Simulation summary

| formula | system | theory | remark | result |
|---|---|---|---|---|
| clean (110) surface of Ta | reaction NMe2* → MeN=CH2* + H* (ligand's decomposition on a metal; following HNMe2 → NMe2* + H), 1.23 nm² cell | r2SCAN+rVV10 | the saddle may be that of another motion; the starting surface has a lower form | Bader net atomic charge on the reacting N atom, transition state -1.28 e; Bader net atomic charge on the reacting C atom, transition state 0.24 e; Bader net atomic charge on the reacting H atom, transition state -0.12 e |
| (0001) face of beta-Si$_{3}$N$_{4}$ bearing 6.0 fluorine atoms and 6.0 NH groups per square nanometer | etch step (*N)2SiF2 + H2O(g) → (*N)SiF2(OH) + *NH (H2O breaking the Si-N back bond; once the site has reacted with 1 HF; the site also has a dative bond to *NH2), 1.50 nm² cell | r2SCAN+rVV10 | charges from the smooth valence density | partial charge (Bader) on the reacting nitrogen at the transition state -2.18 e; partial charge (Bader) on the reacting silicon at the transition state 3.19 e; partial charge (Bader) on the reacting oxygen at the transition state -1.41 e; partial charge (Bader) on the reacting hydrogen at the transition state 0.62 e |
| clean (111) surface of Rh | reaction NH3 → NH2* + H* (dissociative adsorption), 0.99 nm² cell | r2SCAN+rVV10 | r2SCAN+rVV10's magnetism here may be an artefact | Bader net atomic charge on the reacting N atom, transition state -1.00 e; Bader net atomic charge on the reacting H atom, transition state 0.15 e |